Simulation summary

amorphous 2:1:2 indium-gallium-zinc oxide, O atom (neighbours In at 2.05 Å (which has 6 O), In at 2.14 Å (5 O), In at 2.17 Å (4 O); 2.58 Å from the defect) at an O vacancy holding two H (charge 0; as two H on metals; the missing O was bonded to 2 In and 2 Zn; nearest metals In at 2.2 Å, In at 2.2 Å, Zn at 2.6 Å, Zn at 3.1 Å and In at 3.7 Å)
functional: LAK ΔSCF on r²SCAN geometries
remark: not checked against measurements; a learned potential made the glass
ΔBE(O 1s) relative to the O mean in the defect-free film: -0.78 eV

gas-phase ligand exchange Ir(EtCp)(chd) + AlCl3 → Ir(chd)Cl + Al(EtCp)Cl2, chd: 1,3-cyclohexadiene
functional: ωB97X-D3(BJ)
R_Ir–C (reacting bond in reactant 1): 2.19 Å
MBO(Ir–C) for the reacting bond in the first reactant: 2.12
atomic charge of Ir in the first reactant from Hirshfeld population analysis: 0.15 e
bond distance d(Al–Cl) (reactant 2, reacting bond): 2.07 Å
Mayer bond order of the reacting Al-Cl bond in the second reactant: 1.27
q(Al) (Hirshfeld, second reactant): 0.54 e